Computed values

HSE06 hybrid DFT predicts that BaCoN3 in C2/m has a theoretical band gap of 2.01 eV.
HSE06 hybrid DFT predicts that NaY2SbO6 in R3 has a theoretical band gap of 5.16 eV.
HSE06 hybrid DFT gives NaYAt4 in P2/m a theoretical band gap of 2.76 eV.
HSE06 hybrid DFT predicts that Ce3MgAlS7 in P63 has a theoretical band gap of 3.18 eV.
HSE06 hybrid DFT predicts that GaCr3N2 in Cmcm has a theoretical band gap of 0.00 eV.
HSE06 hybrid DFT predicts that Cs4Fe2O5 in C2/c has a theoretical band gap of 3.89 eV.
HSE06 hybrid DFT gives NaTl2TiCl6 in P-1 a theoretical band gap of 2.63 eV.
HSE06 hybrid DFT gives Sr2AgMoO6 in P21/c a theoretical band gap of 1.36 eV.
HSE06 hybrid DFT predicts that Ca8B3N8 in C2/m has a theoretical band gap of 0.00 eV.
HSE06 hybrid DFT gives MnSnO3 in C2/c a theoretical band gap of 2.40 eV.
HSE06 hybrid DFT gives PaVCo2H6 in R-3m a theoretical band gap of 0.00 eV.
HSE06 hybrid DFT predicts that KLi4NbO5 in P-1 has a theoretical band gap of 5.60 eV.